First-principles data

| Compound | Space group | Case | Method | Remark | Result | experiment |
|---|---|---|---|---|---|---|
| InGa2BAs4 | Cm | - | MACE-MPA-0 (machine-learned potential) | - | lowest optical phonon at the zone centre (negative if imaginary) 60.51 cm⁻¹ | - |
| NbNi2Al | P63/mmc | (11-20) surface, 10.0 Å film | v2-sregTM | - | work function 4.71 eV | - |
| ZnO | Pnma | (001) surface, 13.0 Å film | HSEsol | - | electron affinity 3.81 eV | ZnO (P63mc): electron affinity 4.2 eV |
| Ge₇C | P4̄3m, no. 215 | - | DFT (LDA) | - | volume 18.9 Å³ per atom | - |
| Nb₃W₄ | R3̄m, no. 166 | neutral Nb-on-W antisite defect (next to 4 Nb and 4 W), 28-atom supercell, W-rich conditions | DFT-PBEsol | - | defect formation energy 0.31 eV | - |
| Hf6MnAs2 | P-62m | - | DFT-r2SCAN | doubtful: it includes the strain energy of another functional's geometry | energy of formation -0.61 eV per atom | - |
| Sc₂NbB₆ | P6/mmm, no. 191 | - | BLYP | - | volume 10.0 Å³ per atom | - |
| Y₆MnAs₂ | P6̄2m, no. 189 | (101̄0) surface, film thickness 6.7 Å | DFT-HSE06 | - | work function 2.99 eV | - |